Computed values

formula  space group  case  method  result
FeB-type hafnium monosilicide  -  dilute Zn solute  DFT (r2SCAN)  Zn solution energy E_sol -0.15 eV; zinc solution energy E_sol at saturation -0.05 eV; Zn solute misfit volume ΔV 2.5 Å^3
Ni7PdSi8  P-1  dilute Zn solute  DFT (r2SCAN)  Zn solution energy E_sol 0.14 eV; zinc solution energy E_sol at saturation 0.37 eV; Zn solute misfit volume ΔV 0.8 Å^3
HfZr5N5  C2/m  dilute Zn solute  DFT (r2SCAN)  Zn solution energy E_sol 2.65 eV; zinc solution energy E_sol at saturation 3.33 eV; Zn solute misfit volume ΔV 14.6 Å^3
B27 titanium monosilicide  -  dilute Zn solute  DFT (LDA)  Zn solution energy E_sol 0.52 eV; zinc solution energy E_sol at saturation 0.58 eV; Zn solute misfit volume ΔV 2.1 Å^3
Cu3Al  Pmmn  dilute Zn solute  DFT (r2SCAN)  Zn solution energy E_sol -0.17 eV; zinc solution energy E_sol at saturation 0.01 eV; Zn solute misfit volume ΔV -0.6 Å^3; Zn–vacancy binding energy 0.04 eV